Calculated properties

AuSb2Xe2F12 [No. 2] by r²SCAN+rVV10 => stiffness coefficient c24 3.0 GPa, stiffness coefficient c25 1.8 GPa, stiffness coefficient c26 2.6 GPa, stiffness coefficient c34 -3.6 GPa, stiffness coefficient c35 -1.1 GPa, stiffness coefficient c36 -3.2 GPa